First-principles data

* GaNiSc (#62): r2SCAN meta-GGA volumetric mass density 6.18 g/cc, E$_{hull}$ (compound itself excluded from the hull) -27 meV atom⁻¹, atomisation energy per atom 4.52 eV atom⁻¹, total DOS at the Fermi energy 0.59 per eV per atom
* Fe$_2$O$_5$Tc (#165), couplings: orders-hse06, transition: Néel, kelvin: 300: HSE06 fit to orders, Monte Carlo (remark: classical, and 937 K with the quantum factor) T_N (HSE06, fit to magnetic configurations) 625 K
* Ir$_3$PaPtSb$_3$Sc$_3$Te (#160): r2SCAN meta-GGA G 56 GPa, modulus of elasticity in tension 147 GPa
* CoMo$_4$S$_8$ (#156): DFT (PBEsol) volumetric mass density 5.33 g/cc, E$_{hull}$ (compound itself excluded from the hull) 37 meV atom⁻¹, total DOS at the Fermi energy 0.22 per eV per atom
* MnHf2TaN5 (Cmcm): r2SCAN meta-GGA volumetric mass density 10.90 g/cc, E$_{hull}$ (compound itself excluded from the hull) 129 meV atom⁻¹, atomisation energy per atom 6.64 eV atom⁻¹, total DOS at the Fermi energy 0.28 per eV per atom
* AsRu$_8$Si$_7$ (#221): r2SCAN meta-GGA formation energy per atom -0.54 eV atom⁻¹
* Sr3Ta3Ni4 (Pbcm): r2SCAN meta-GGA volumetric mass density 6.91 g/cc, E$_{hull}$ (compound itself excluded from the hull) 88 meV atom⁻¹, atomisation energy per atom 4.91 eV atom⁻¹, total DOS at the Fermi energy 0.88 per eV per atom
* AgAlTi2O6 (P-3m1): r2SCAN meta-GGA formation energy per atom -2.60 eV atom⁻¹
* cubic Laves phase LuCo2 (Fd-3m): r2SCAN meta-GGA volumetric mass density 11.01 g/cc, E$_{hull}$ (compound itself excluded from the hull) -18 meV atom⁻¹, atomisation energy per atom 4.75 eV atom⁻¹, total DOS at the Fermi energy 1.13 per eV per atom
* Co$_2$NiPt (#40): r2SCAN meta-GGA net magnetization 1.29 Bohr magnetons per atom
* Bi$_2$HfNiO$_6$ (#7): r2SCAN+U+rVV10 largest atom-resolved magnetic moment 1.68 μB, saturation magnetization 0.00 T, magnetic energy difference ΔE = E$_{other}$ − E$_{FM}$ (lowest-energy other order) -40 meV per magnetic atom
* Ag$_2$GeHfO$_5$ (#12), spin polarization neglected: r2SCAN meta-GGA calculated E$_g$^dir 1.31 eV
* Co$_2$Hf$_3$Pd$_{13}$Ti$_2$ (#123): DFT (PBEsol) average volume per atom 14.7 A^3/atom
* RaLaV2O6 (P4/nmm): r2SCAN+U bulk modulus K 167 GPa
* BeFe$_2$Ir (#74): r2SCAN meta-GGA self-consistent r2SCAN anisotropy field 1.1 T, κ (magnetic hardness, r2SCAN, self-consistent) 0.60, theoretical limit of the maximum energy product (self-consistent r2SCAN) 448 kJ/m³, magnetisation μ_0M computed with the r²SCAN functional 1.50 T
* CdN$_2$Ti(211) surface (#141): r2SCAN meta-GGA (remark: perhaps lowered by a distortion) surface energy σ 0.54 J m-2